compound	space group	theory	theoretical band gap with spin-orbit coupling [eV]
Hf3PdPt2In2Al	Amm2	r2SCAN	0.00